Simulation summary

Crystal; Symmetry; Case; Method; Density of electronic states g(E) within roughly 0.4 eV on either side of the Fermi level [states/eV per atom]
Al5 As1 Ga3 N7; No. 8; v_Al^{0} (site 5 of 5), 32 atoms per supercell; HSE06; 0.173
As3 Nb4 P3 Ta2; No. 1; -; BLYP; 0.280
Pd1 Si2 Ti2; No. 12; Sn_Si (next to 3 Pd, 1 Si and 5 Ti), 1 out of 12; r²SCAN+SOC; 0.589
Pd2 Te3; No. 164; Te_i^{0}, 30 atoms per supercell; PBEsol; 0.519
Al3 Ru2; No. 139; -; LDA (VWN); 0.351
Al1 Ti2 Zn1; No. 123; -; r²SCAN+D3(BJ)-ATM; 0.869
Cu1 Hf1 In1 Ni1; No. 164; Ni_Cu^{0}, 32 atoms per supercell; PBEsol; 0.538
Ag2 Mo5; No. 139; v_Ag^{0}, 35 atoms per supercell; v2-sregTM; 0.728